Q: What does HSE06 ΔSCF on r2SCAN+rVV10 geometries give for an O atom (bonded to O and 2 Hf of the surface) of adsorbed atomic O on hydroxylated monoclinic HfO2(-111), with 2.3 terminal OH, 2.3 bridging OH and 2.3 H2O per nm² (coverage 0.76 per nm²) (remark: its lab check passed, but had no case like this; less sure, as electrons probably drifted into a level that the hole pulls down)?
A: The O 1s binding energy (referenced to the vacuum level of the adsorbate-free surface, calibrated to one measured line) is 537.18 eV and the O 1s chemical shift referenced to the substrate's own O 1s line is 2.46 eV.

Task: estimate the PBEsol ΔSCF on r2SCAN+rVV10 geometries result for a surface O atom (bonded to 3 W, and to Si of the adsorbate; 0.3 Å above the adsorbate-free surface's top heavy atom) beside the adsorbed product of the step SiMe3(NMe2) → SiMe3* + NMe2* on O(2×1)/W(110) with threefold-hollow adsorption at θ_O = 0.5 (coverage 0.88 per nm²) (remark: its lab check passed, but had no case like this; the product may have lower forms).
Answer: O 1s core-level binding energy (CLBE, Fermi-level reference, aligned to one measured peak) 531.90 eV

Task: estimate the PBEsol ΔSCF on r2SCAN+rVV10 geometries result for an O atom (bonded to H and C, and to 2 Ta of the surface) of intact adsorbed HCOOH on adsorbate-free Ta (110) facet (coverage 0.81 per nm²).
Answer: O 1s core-level binding energy (CLBE, Fermi-level reference, aligned to one measured peak) 534.24 eV

Task: estimate the PBEsol ΔSCF on r2SCAN+rVV10 geometries result for an O atom (bonded to C and Hf, and to Zr of the surface; one of 2 alike) of intact adsorbed Hf(OMe)4 on hydroxylated m-ZrO2(-111) slab with 4.5 bridge-bonded OH per nm² of surface (coverage 0.75 per nm²) (remark: its lab check passed, but had no case like this; a bond of the surface opens).
Answer: O 1s binding energy (referenced to the vacuum level of the adsorbate-free surface, calibrated to one measured line) 536.34 eV and O 1s chemical shift referenced to the substrate's own O 1s line 1.51 eV

Q: What does PBEsol ΔSCF on r2SCAN+rVV10 geometries give for an O atom (in C3H8AlO2; bonded to C and Al; accepting 2 H bonds from O) of the adsorbed product of the step O-AlMe(OiPr)* + H2O → O-Al(OH)(OiPr)* + CH4 (earlier: AlMe2(OiPr) monomer binds at O-H and loses Me as CH4) on hydroxylated (0001) slab of hexagonal La2O3 (OH coverage: 10.0 nm⁻²) (coverage 0.83 per nm²) (remark: its lab check passed, but had no case like this; one of several forms of this termination; the surface is metastable, as it has a lower form; the product may have lower forms; a little less sure, as it converged slowly)?
A: The O 1s binding energy (referenced to the vacuum level of the adsorbate-free surface, calibrated to one measured line) is 535.25 eV.

Q: What does PBEsol ΔSCF on r2SCAN+rVV10 geometries give for a surface O atom (bonded to Si, and to Mn of the adsorbate; accepting an H bond from O; 0.4 Å below the adsorbate-free surface's top heavy atom) beside the adsorbed product of the step O-H* + MnCp2 → O-Mn(C5H5)* + CpH on α-cristobalite SiO2(101) with 4.9 single silanols per nm² (coverage 0.61 per nm²) (remark: its lab check passed, but had no case like this; the product may have lower forms)?
A: The O 1s binding energy (referenced to the vacuum level of the adsorbate-free surface, calibrated to one measured line) is 536.31 eV and the O 1s chemical shift referenced to the substrate's own O 1s line is -1.63 eV.

Task: estimate the HSE06 ΔSCF on r2SCAN+rVV10 geometries result for a surface O atom (bonded to 2 Ta; accepting an H bond from N; 1.9 Å below the adsorbate-free surface's top heavy atom) beside reacted Hf(NMe2)4 (turned into C8H26HfN4 (with H2 from the slab, on O)) on Ta2O5 (amorphous, 4.7 surface OH per nm²) (coverage 0.79 per nm²) (remark: its lab check passed, but had no case like this; one small patch, and a learned potential made the glass; the surface is metastable, as it has a lower form; other products may be lower).
Answer: O 1s binding energy (referenced to the vacuum level of the adsorbate-free surface, calibrated to one measured line) 535.05 eV and O 1s chemical shift referenced to the substrate's own O 1s line -0.26 eV

Task: estimate the r2SCAN ΔSCF on r2SCAN+rVV10 geometries result for an O atom (bonded to C, and to 2 Ir of the surface) of intact adsorbed HCHO on Ir(111) slab with a p(2×2) array of O adatoms in threefold fcc positions (¼ monolayer) (coverage 0.98 per nm²) (remark: at best metastable, as a reacted form is lower).
Answer: O 1s core-level binding energy (CLBE, Fermi-level reference, aligned to one measured peak) 530.46 eV